A neutral carbon interstitial defect (C_{i}) in rhombohedral Bi4As3 [R-3m] (28-site supercell) was studied in DFT-r2SCAN, where its N(E) within ~0.4 eV of EF equals 0.473 states/eV per atom.
Within DFT-PBEsol, tetragonal Ni8PtFe6Mn [I4mm] is found to have a N(E) within ~0.4 eV of EF of 0.991 states/eV per atom, a spin polarisation near the Fermi level of -16.48 % and a highest spin moment of any atom of 2.932 μ_B.
Within OFR2, a neutral cadmium-on-germanium antisite (Cd_{Ge}) (next to 6 Cd and 3 Yb) in trigonal CdYbGe [P31m] (27-site supercell) is found to have a N(E) within ~0.4 eV of EF of 0.231 states/eV per atom.
Within optB88-vdW, rhombohedral Bi4Pd4Te3Se [R3] is found to have a N(E) within ~0.4 eV of EF of 0.442 states/eV per atom and an enthalpy of mixing ΔH_mix from the P213 end members PdBiSe and PdBiTe of 7.168 meV atom⁻¹.
orthorhombic AuCuNi5Ir [Immm] was studied in DFT-r2SCAN (remark: doubtful), where its N(E) within ~0.4 eV of EF equals 1.005 states/eV per atom, its spin polarisation near the Fermi level equals -49.27 % and its highest spin moment of any atom equals 0.756 μ_B.
Within DFT-r2SCAN, ZrTi2NbN4 [P4mm] is found to have a N(E) within ~0.4 eV of EF of 0.422 states/eV per atom.
cubic Mn4WNb [F-43m] was studied in HSEsol, where its N(E) within ~0.4 eV of EF equals 0.687 states/eV per atom, its spin polarisation near the Fermi level equals 54.65 % and its highest spin moment of any atom equals 3.758 μ_B.
Within DFT (LDA), MgHf2C [R3m] is found to have a N(E) within ~0.4 eV of EF of 0.638 states/eV per atom.
Within DFT-HSE06, Ag substituting for Ru in CaRuRhC2 [I-4m2] (1 in 5) is found to have a N(E) within ~0.4 eV of EF of 0.208 states/eV per atom.
Within DFT-PBEsol, a neutral copper-on-ruthenium antisite (Cu_{Ru}) in orthorhombic CuRuO4 [Pnc2] (24-site supercell) is found to have a N(E) within ~0.4 eV of EF of 0.649 states/eV per atom.
Within optB88-vdW, Re substituting for Ti in ZrTiSe4 [P2/m] (1 in 4) is found to have a N(E) within ~0.4 eV of EF of 0.328 states/eV per atom, a spin polarisation near the Fermi level of 1.01 %, a total magnetic moment per cell of 2.651 μ_B and a highest spin moment of any atom of 1.513 μ_B.
A neutral yttrium-on-indium antisite (Y_{In}) (next to 6 Pd) in trigonal InPdPtY [P-3m1] (32-site supercell) was studied in DFT-r2SCAN, where its N(E) within ~0.4 eV of EF equals 0.485 states/eV per atom.
A gold substitutional on zinc (Au_{Zn}) in tetragonal ZnAg3La4 [P4/mmm] (1-in-4 replacement) was studied in DFT-HSE06, where its N(E) within ~0.4 eV of EF equals 0.797 states/eV per atom.
Within HISS, an arsenic substitutional on tellurium (As_{Te}) in 1T-SiTe2 (1-in-36 replacement) (remark: doubtful) is found to have a N(E) within ~0.4 eV of EF of 0.260 states/eV per atom.
A neutral palladium-site vacancy (V_{Pd}) (site 3 of 3) in orthorhombic Pd5Mn [Amm2] (36-site supercell) was studied in DFT-r2SCAN, where its N(E) within ~0.4 eV of EF equals 1.094 states/eV per atom, its total magnetic moment per cell equals 0.000 μ_B and its highest spin moment of any atom equals 4.164 μ_B.
hexagonal Al3PdNb2 [P6_3/mmc] was studied in vdW-DF-C09, where its N(E) within ~0.4 eV of EF equals 0.452 states/eV per atom.